Simulation summary

Crystal  Space group  Functional  Formation energy [eV/atom]
Hg4 S1 Se2 Te1  #123  BLYP  -0.13